{"compound": "tetragonal TiPt6Pd", "space_group": "P4/mmm, #123", "method": "HSE06", "enthalpy of formation [eV/atom]": -0.57}
{"compound": "CoSn-type NiIn", "method": "r2SCAN", "mass per unit volume [g cm⁻³]": 8.462, "⟨d_NN⟩ [Å]": 2.619, "a-axis length [Å]": 5.219, "c [Å]": 4.331, "average nearest-neighbor distance at the 10-coordinate Ni site [Å]": 2.621, "experimental value": "a = 5.25 Å (CoSn type (B35))"}